## TlNbO4 (space group Pnc2)
DFT-r2SCAN results
remark: doubtful: two programs disagree under PBEsol
conduction-band effective mass: 0.91 m_0